First-principles data

## Sr₄MnTi₃O₁₂ (Im-3m)
r²SCAN+U results
max. atomic moment: 2.58 μB
volume magnetization μ_0M: 0.00 T
E(lowest non-FM order) − E(FM): -3 meV per magnetic atom

## Cu8ZrSi3S12 (P1)
B3LYP results
calculated electronic band gap E_g with SOC included: 2.51 eV
density: 3.80 g/cc
ΔE vs. competing phases: 21 meV per atom

## SrTe₂ (I4/mcm)
rev-vdW-DF2 results
density: 5.53 g/cc
ΔE vs. competing phases: 22 meV per atom

## Ni4Al (I4/m), (121) surface
r²SCAN results
E_ad of H using r²SCAN: -0.75 eV
E_ad of S using r²SCAN: -2.12 eV
E_ads(H) − E_ads(S) (r2SCAN): 1.37 eV

## Ag2TiO3 (C2/c)
r²SCAN results
magnetization M: 0.00 μ_B/atom

## LiAg7Cr8Hf8S32 (Fmm2)
r²SCAN results
heat of formation: -1.23 eV per atom

## HfNiSi₂ (P4/nmm), (001) facet, NM calculation
r²SCAN results
vacuum work function: 5.05 eV

## Sc₄TaN₅ (C2/m)
r²SCAN+rVV10 results
bulk modulus K: 245 GPa

## BiTa3O9 (P21/m), (10-2) surface
r²SCAN results
ΔE_H* (anion site): -0.26 eV

## Ni₂Rh₁₃ (P-1)
r²SCAN results
shear modulus: 145 GPa
Young's modulus of elasticity: 367 GPa

## SrAlSiN₃ (Cc)
r²SCAN+U ΔSCF, scaled to measurement results
estimated E_abs (Ce³⁺, lowest 4f→5d): 2.86 eV

## BaAl₂Ge₂ (Pnma)
r²SCAN+rVV10 results
magnetization M: 0.00 μ_B/atom